Ag4Pt4Sc3Y (space group Cm) by BEEF-vdW (remark: doubtful: it includes the strain energy of another functional's geometry) => energy of mixing ΔE_mix (reference states: YPtAg and ScPtAg, both in space group Cmcm) 11.57 meV per atom